At the DFT-PBEsol level, GeS₄Si [I4̄] (under biaxial strain of -1% in the (001) plane) shows a relative change in the (001) interplanar spacing of 1.102 %.
At the GLLB-SC level, a sheet of GeSb2SeTe3 (-0.5% uniaxial strain along a shortest lattice vector) shows an average electron effective mass of 0.12 m_0.
At the WC level, CdMgO₄Zn₂ [P3m1] shows a direction-averaged hole mass m_h (harmonic mean) of 0.526 m_0.
According to r²SCAN+SOC, a free-standing 2D crystal of Hf₃Se₈Ti has an E_vac − E_CBM of 5.29 eV.
At the DFT (LDA) level, zinc-blende lithium fluoride shows a ΔH_f of -3.06 eV atom⁻¹. In experiments on LiF (cubic, Fm-3m), the formation enthalpy is -612.1 kJ/mol (298 K).
According to MACE-MPA-0 (machine-learned potential), Cd₂Te₃Zn [I4̄m2] has a cell volume per atom of 34.3 Å3/atom.
At the DFT (r2SCAN) level, Pb₃S₃SeZn [Pm] shows a cell volume per atom of 30.8 Å3/atom.
At the DFT (LDA) level, In2AlAsSb2 [F222] (+1.5% biaxial strain in the (001) plane) shows a DOS within ~0.2 eV of E_F of 0.404 states/eV per atom.